- a-InGaZnO4 (cooling rate 3 K/ps), O atom (bonded to 1 In, 1 Ga and 1 Zn; 2.86 Å from the defect) at interstitial H (charge -1; as H on metal; nearest metals In at 1.8 Å, Zn at 2.5 Å, Ga at 2.9 Å, In at 3.1 Å and Ga at 3.1 Å): LAK on r2SCAN geometries (remark: such values missed their lab check; a learned potential made the glass; usually not the lowest form at this charge; includes a lasting rearrangement of the glass) C_Q (e²qQ/h) of ¹⁷O -3.49 MHz
- amorphous ternary oxide containing indium and zinc in a mole ratio of 1 to 2, O atom (bonded to 2 In and 2 Zn; 2.55 Å from the defect) at two interstitial H from a split H2 (charge 0; as one H on metal and a hydroxyl; the metals nearest to either H are Zn at 1.6 Å, Zn at 2.4 Å, Zn at 2.4 Å, Zn at 2.5 Å and In at 2.6 Å): LAK on r2SCAN geometries (remark: such values missed their lab check; a learned potential made the glass) C_Q (e²qQ/h) of ¹⁷O 1.66 MHz
- amorphous mixed oxide of indium, gallium and zinc in the atomic proportions 1:1:4, O atom (of a hydroxyl; neighbours Zn at 2.03 Å (which has 5 O), Zn at 2.06 Å (4 O), In at 2.33 Å (6 O); H at 0.997 Å; 1.0 Å from the defect) at interstitial H (charge +1; as a hydroxyl; nearest metals Zn at 2.4 Å, In at 2.5 Å, Zn at 2.5 Å, In at 2.6 Å and Zn at 2.7 Å): HSE06 on r2SCAN geometries (remark: such values missed their lab check; a learned potential made the glass; includes a lasting rearrangement of the glass) C_Q (e²qQ/h) of ¹⁷O -4.80 MHz, quadrupole asymmetry parameter η 0.67
- amorphous ternary oxide containing indium and zinc in a mole ratio of 2 to 1, O atom (bonded to 1 In and 3 Zn; 3.69 Å from the defect) at interstitial H (charge -1; as a hydroxyl; nearest metals Zn at 2.2 Å, In at 2.3 Å, In at 2.4 Å, In at 2.6 Å and Zn at 2.7 Å): r²SCAN (remark: such values missed their lab check; a learned potential made the glass; it may ionize in a larger cell; metals trap two of the electrons, and in HSE06 such forms are almost never as stable as charge +1; includes a lasting rearrangement of the glass) C_Q (e²qQ/h) of ¹⁷O -2.50 MHz, quadrupole asymmetry parameter η 0.23
- amorphous ternary oxide containing indium and zinc in a mole ratio of 5 to 1, O atom (bonded to 3 In at 2.07 to 2.20 Å), defect-free, melt-quenched sample 6: r²SCAN (remark: such values missed their lab check; a learned potential made the glass) C_Q (e²qQ/h) of ¹⁷O 2.30 MHz, quadrupole asymmetry parameter η 0.64
- amorphous mixed oxide of indium, gallium and zinc in the atomic proportions 1:2:1, O atom (bonded to 2 Ga and 1 Zn at 1.84 to 1.98 Å), defect-free, melt-quenched sample 7: r²SCAN (remark: such values missed their lab check; a learned potential made the glass) C_Q (e²qQ/h) of ¹⁷O 3.81 MHz, quadrupole asymmetry parameter η 0.77
- amorphous Ga-Zn oxide (Ga:Zn = 1:1), O atom (bonded to 3 Ga at 1.85 to 1.92 Å), defect-free, quenched sample 6: HSE06 on r2SCAN geometries (remark: such values missed their lab check; a learned potential made the glass) C_Q (e²qQ/h) of ¹⁷O 5.96 MHz
- amorphous mixed oxide of indium, gallium and zinc in the atomic proportions 1:3:6, O atom (bonded to 1 Ga and 2 Zn; to 1 Ga and 3 Zn without the defect; 1.76 Å from the defect) at interstitial H (charge +1; as a hydroxyl; nearest metals Zn at 2.2 Å, Zn at 2.4 Å, Ga at 2.4 Å, In at 2.7 Å and Zn at 2.8 Å): LAK on r2SCAN geometries (remark: such values missed their lab check; a learned potential made the glass) C_Q (e²qQ/h) of ¹⁷O 3.00 MHz
- amorphous ternary oxide containing indium and gallium in a mole ratio of 1 to 5, O atom (bonded to 3 Ga; 2.77 Å from the defect) at an O vacancy holding one H (charge -1; as H on metal; the missing O was bonded to 1 In and 2 Ga; nearest metals Ga at 1.7 Å, In at 1.9 Å, Ga at 2.1 Å, Ga at 3.1 Å and Ga at 3.6 Å): LAK on r2SCAN geometries (remark: such values missed their lab check; a learned potential made the glass; metals trap two of the electrons, and in HSE06 such forms are almost never as stable as charge +1) C_Q (e²qQ/h) of ¹⁷O 5.77 MHz
- amorphous ternary oxide containing gallium and zinc in a mole ratio of 1 to 2, O atom (bonded to 2 Ga and 1 Zn at 1.80 to 1.85 Å), defect-free, melt-quenched sample 7: r²SCAN (remark: such values missed their lab check; a learned potential made the glass) C_Q (e²qQ/h) of ¹⁷O 5.04 MHz, quadrupole asymmetry parameter η 0.21
- amorphous mixed oxide of indium, gallium and zinc in the atomic proportions 5:1:6, O atom (bonded to 1 In and 3 Zn; 3.67 Å from the defect) (the lower in coupling of 2 such) at interstitial H (charge +1; as a hydroxyl; nearest metals Zn at 2.2 Å, In at 2.5 Å, Zn at 2.5 Å, In at 2.5 Å and In at 2.6 Å): HSE06 on r2SCAN geometries (remark: such values missed their lab check; a learned potential made the glass) C_Q (e²qQ/h) of ¹⁷O -2.14 MHz
- amorphous ternary oxide containing indium and zinc in a mole ratio of 1 to 5, O atom (bonded to 2 In and 2 Zn at 1.97 to 2.25 Å), defect-free, melt-quenched sample 5: HSE06 on r2SCAN geometries (remark: such values missed their lab check; a learned potential made the glass) C_Q (e²qQ/h) of ¹⁷O 0.92 MHz
- amorphous mixed oxide of indium, gallium and zinc in the atomic proportions 2:3:1, O atom (bonded to 1 In and 2 Ga at 1.81 to 2.09 Å), defect-free, melt-quenched sample 6: HSE06 on r2SCAN geometries (remark: such values missed their lab check; a learned potential made the glass) C_Q (e²qQ/h) of ¹⁷O 4.68 MHz
- amorphous mixed oxide of indium, gallium and zinc in the atomic proportions 3:1:1, O atom (neighbours Zn at 1.89 Å (which has 4 O), In at 2.19 Å (6 O), In at 2.21 Å (5 O), In at 2.27 Å (5 O); 3.0 Å from the defect) at an O vacancy (charge 0; the missing O was bonded to 3 In and 1 Zn; nearest metals In at 2.0 Å, In at 2.1 Å, Zn at 2.5 Å, In at 2.7 Å and Zn at 2.9 Å): HSE06 on r2SCAN geometries (remark: such values missed their lab check; a learned potential made the glass; it may ionize in a larger cell; the sign means little, as η is near 1) C_Q (e²qQ/h) of ¹⁷O 1.83 MHz, quadrupole asymmetry parameter η 0.93
- amorphous ternary oxide containing gallium and zinc in a mole ratio of 1 to 5, O atom (bonded to 2 Ga and 1 Zn; 3.02 Å from the defect) at an O vacancy (charge 0; the missing O was bonded to 2 Ga and 1 Zn; nearest metals Ga at 1.6 Å, Ga at 1.8 Å, Zn at 2.5 Å, Zn at 3.0 Å and Zn at 3.4 Å): HSE06 on r2SCAN geometries (remark: such values missed their lab check; a learned potential made the glass; the sign means little, as η is near 1) C_Q (e²qQ/h) of ¹⁷O 4.79 MHz
- amorphous ternary oxide containing indium and zinc in a mole ratio of 1 to 3, O atom (bonded to 4 Zn; 3.17 Å from the defect) at an O vacancy with one H 2.2 Å away (charge -1; as H on metal; the missing O was bonded to 1 In and 3 Zn; the metals nearest to the vacant site are Zn at 1.6 Å, In at 1.9 Å, Zn at 2.1 Å, Zn at 2.2 Å and Zn at 3.2 Å): LAK on r2SCAN geometries (remark: such values missed their lab check; a learned potential made the glass; the structure isn't a minimum in HSE06; it may ionize in a larger cell; metals trap two of the electrons, and in HSE06 such forms are almost never as stable as charge +1) C_Q (e²qQ/h) of ¹⁷O 2.91 MHz
- amorphous Ga-Zn oxide (Ga:Zn = 2:1), O atom (bonded to 2 Ga and 1 Zn; 3.60 Å from the defect) at interstitial H (charge -1; as a hydroxyl; nearest metals Ga at 2.4 Å, Zn at 2.7 Å, Ga at 2.8 Å, Ga at 3.0 Å and Ga at 3.0 Å): HSE06 on r2SCAN geometries (remark: such values missed their lab check; a learned potential made the glass; metals trap two of the electrons) C_Q (e²qQ/h) of ¹⁷O 5.90 MHz
- amorphous Ga2O3, O atom (bonded to 3 Ga; 2.93 Å from the defect) at an O vacancy holding one H (charge +1; as H on metal; the missing O was bonded to 3 Ga; nearest metals Ga at 1.9 Å, Ga at 1.9 Å, Ga at 2.2 Å, Ga at 3.2 Å and Ga at 3.4 Å): HSE06 on r2SCAN geometries (remark: such values missed their lab check; a learned potential made the glass) C_Q (e²qQ/h) of ¹⁷O 6.80 MHz
- amorphous In-Ga-Zn oxide (In:Ga:Zn = 1:4:1), O atom (bonded to 1 In and 2 Ga at 1.84 to 2.14 Å), defect-free, quenched sample 8: r²SCAN (remark: such values missed their lab check; a learned potential made the glass) C_Q (e²qQ/h) of ¹⁷O 5.29 MHz, quadrupole asymmetry parameter η 0.33
- amorphous mixed oxide of indium, gallium and zinc in the atomic proportions 2:1:2, O atom (bonded to 1 In, 1 Ga and 2 Zn at 1.83 to 2.32 Å), defect-free, melt-quenched sample 7: r²SCAN (remark: such values missed their lab check; a learned potential made the glass) C_Q (e²qQ/h) of ¹⁷O -3.83 MHz, quadrupole asymmetry parameter η 0.52
- amorphous In-Ga oxide (In:Ga = 2:1), O atom (bonded to 3 In and 1 Ga; to 2 In and 1 Ga without the defect; 3.36 Å from the defect) at an O vacancy (charge +2; the missing O was bonded to 4 In; nearest metals In at 2.3 Å, In at 2.3 Å, In at 2.5 Å, In at 2.7 Å and Ga at 3.8 Å): LAK on r2SCAN geometries (remark: such values missed their lab check; a learned potential made the glass) C_Q (e²qQ/h) of ¹⁷O 2.78 MHz
- amorphous In-Ga-Zn oxide (In:Ga:Zn = 5:1:3), O atom (bonded to 3 In and 1 Zn at 2.00 to 2.32 Å), defect-free, quenched sample 6: HSE06 on r2SCAN geometries (remark: such values missed their lab check; a learned potential made the glass) C_Q (e²qQ/h) of ¹⁷O 2.05 MHz
- amorphous mixed oxide of indium, gallium and zinc in the atomic proportions 3:2:1, O atom (bonded to 3 In and 1 Zn at 2.11 to 2.37 Å), defect-free, melt-quenched sample 4: r²SCAN (remark: such values missed their lab check; a learned potential made the glass) C_Q (e²qQ/h) of ¹⁷O 5.32 MHz, quadrupole asymmetry parameter η 0.16
- amorphous ternary oxide containing indium and gallium in a mole ratio of 1 to 1, O atom (neighbours In at 2.04 Å (which has 5 O), In at 2.06 Å (6 O), In at 2.10 Å (5 O); 2.69 Å from the defect) at an O vacancy (charge 0; the missing O was bonded to 3 In and 1 Ga; nearest metals In at 1.7 Å, Ga at 1.8 Å, In at 2.2 Å, In at 2.6 Å and Ga at 3.0 Å): HSE06 on r2SCAN geometries (remark: such values missed their lab check; a learned potential made the glass) C_Q (e²qQ/h) of ¹⁷O 4.71 MHz, quadrupole asymmetry parameter η 0.38
- amorphous ternary oxide containing indium and gallium in a mole ratio of 1 to 2, O atom (bonded to 2 In and 1 Ga; to 3 In and 1 Ga without the defect; 3.96 Å from the defect) at an O vacancy holding one H (charge -1; as H on metal; the missing O was bonded to 1 In and 2 Ga; nearest metals Ga at 1.5 Å, In at 1.6 Å, Ga at 2.3 Å, Ga at 3.3 Å and In at 3.4 Å): r²SCAN (remark: such values missed their lab check; a learned potential made the glass; metals trap two of the electrons, and in HSE06 such forms are almost never as stable as charge +1; the sign means little, as η is near 1) C_Q (e²qQ/h) of ¹⁷O 3.46 MHz, quadrupole asymmetry parameter η 0.90
- amorphous mixed oxide of indium, gallium and zinc in the atomic proportions 1:3:2, O atom (neighbours Ga at 1.86 Å (which has 4 O), Ga at 2.04 Å (5 O), Zn at 2.14 Å (5 O), In at 2.41 Å (6 O); 2.33 Å from the defect) at an O vacancy (charge +2; the missing O was bonded to 2 Ga and 1 Zn; nearest metals Ga at 2.0 Å, Zn at 2.2 Å, Ga at 2.2 Å, Ga at 2.9 Å and Ga at 2.9 Å): r²SCAN (remark: such values missed their lab check; a learned potential made the glass) C_Q (e²qQ/h) of ¹⁷O -2.40 MHz, quadrupole asymmetry parameter η 0.49
- amorphous ternary oxide containing gallium and zinc in a mole ratio of 5 to 1, O atom (bonded to 3 Ga; 3.04 Å from the defect) at interstitial H (charge -1; as H on metal; nearest metals Ga at 1.5 Å, Ga at 2.7 Å, Ga at 2.8 Å, Ga at 3.2 Å and Zn at 3.4 Å): LAK on r2SCAN geometries (remark: such values missed their lab check; a learned potential made the glass; usually not the lowest form at this charge) C_Q (e²qQ/h) of ¹⁷O 5.32 MHz
- amorphous mixed oxide of indium, gallium and zinc in the atomic proportions 2:1:3, O atom (bonded to 1 In, 1 Ga and 2 Zn; to 1 In, 1 Ga and 3 Zn without the defect; 3.12 Å from the defect) at an O vacancy holding two H (charge +2; as one H on metal and a hydroxyl; the missing O was bonded to 2 In and 2 Zn; nearest metals In at 2.1 Å, In at 2.2 Å, Zn at 2.6 Å, Zn at 3.1 Å and Zn at 3.2 Å): HSE06 on r2SCAN geometries (remark: such values missed their lab check; a learned potential made the glass) C_Q (e²qQ/h) of ¹⁷O 0.75 MHz
- amorphous ternary oxide containing indium and gallium in a mole ratio of 3 to 1, O atom (bonded to 3 In and 1 Ga; 3.56 Å from the defect) at interstitial H (charge +1; as a hydroxyl; nearest metals In at 2.6 Å, Ga at 2.6 Å, Ga at 2.7 Å, In at 2.9 Å and In at 2.9 Å): HSE06 on r2SCAN geometries (remark: such values missed their lab check; a learned potential made the glass) C_Q (e²qQ/h) of ¹⁷O 1.16 MHz
- amorphous mixed oxide of indium, gallium and zinc in the atomic proportions 3:1:2, O atom (bonded to 2 In and 2 Zn; 2.72 Å from the defect) at an O vacancy with one H 3.6 Å away (charge -1; as H on metal; the missing O was bonded to 3 In and 1 Ga; the metals nearest to the vacant site are Zn at 1.5 Å, Ga at 1.6 Å, In at 2.5 Å, Zn at 2.8 Å and Zn at 3.5 Å): HSE06 on r2SCAN geometries (remark: such values missed their lab check; a learned potential made the glass; it may ionize in a larger cell; metals trap two of the electrons, and in HSE06 such forms are almost never as stable as charge +1) C_Q (e²qQ/h) of ¹⁷O 1.44 MHz